Task: estimate the PET-MAD-S 1.6 (machine-learned potential) result for orthorhombic In2BrI (space group Amm2).
Answer: heat of formation -0.75 eV per atom

Task: estimate the PET-OMat-S (machine-learned potential) result for a neutral In self-interstitial (In_i) in trigonal InAlSb2 (space group P3m1) (36-atom cell, from the pure elements).
Answer: formation energy 1.14 eV

Q: What does r²SCAN give for a substitutional Cl impurity at the Se site (Cl_Se) (next to 1 Pt and 2 Zr) in a sheet of ZrPtS2Se2 (8.33% Cl) (remark: doubtful: the moment doesn't fit the electron count, so bands are partly filled on this k-mesh)?
A: The total spin moment per cell is 0.500 μ_B and the max. atomic spin moment ms is 0.101 μ_B.

Task: estimate the PET-OMat-S (machine-learned potential) result for Hf substituting for Ti in TiTaNi4 (space group F-43m) (1 in 4).
Answer: ΔE_sub -0.28 eV

Q: What does GGA-PBE give for the (100) surface of Ru3Co (space group Imm2) (4.0 Å film)?
A: The work function Φ is 4.09 eV.

Q: What does r2SCAN+D3(BJ) give for a sheet of trigonal vanadium disulfide (space group P-3m1) (4 layers)?
A: The cleavage energy Ecl is 0.52 J m-2.

Q: What does GGA-PBEsol give for a (10-10) film of Mg2PtSi (about 7 Å thick (on the ordered crystal's own axes), with Cd for the outermost Mg)?
A: The average nearest-neighbor distance is 2.563 Å, the thickness t measured between outermost atomic centres is 7.154 Å and the substituent–host nearest-neighbor distance in the film is 2.866 Å.

Experiment gives CaTi4P6O24 (R-3) a = 8.375, c = 22.061 Å (NaSiCON type).
Task: estimate the GGA-PBEsol result for NASICON-type CaTi4P6O24.
Answer: a-axis lattice constant 8.467 Å and c-axis length 21.92 Å

Q: What does rev-vdW-DF2 give for the (11-20) surface plane of rhombohedral HfNbC2 (space group R-3m) (9.7 Å film)?
A: The theoretical electronic band gap is 0.00 eV.

Task: estimate the rev-vdW-DF2 result for Al4In2P2As3Sb (space group Cm) (remark: doubtful: it includes the strain energy of another functional's geometry).
Answer: mixing enthalpy with respect to Cm In6P2As3Sb and Cm Al6P2As3Sb 11.23 meV atom⁻¹

Task: estimate the GGA-PBEsol result for Pd3PtGe4 (space group Pm).
Answer: heat of formation -0.52 eV per atom

Q: What does GGA-PBE give for a substitutional Zn impurity at the In site (Zn_In) in cubic indium(III) arsenide (space group F-43m) (1 in 16)?
A: The ΔE_sub is 0.47 eV.

Task: estimate the SevenNet-0 (machine-learned potential) result for the (111) surface plane of α-lithia (13.2 Å film).
Answer: surface energy γ 0.48 J m-2

Q: What does PET-OMAD-S (machine-learned potential) give for cubic Mg4Te3S (space group Pm-3m)?
A: The elastic Debye temperature θD is 319.6 K.

Task: estimate the PBE+D3 result for monoclinic In2Ga3As5 (space group C2) (remark: doubtful: it includes the strain energy of another functional's geometry).
Answer: heat of formation -0.31 eV per atom

Task: estimate the r²SCAN result for Al3InP2As2 (space group P1).
Answer: heat of formation -0.60 eV per atom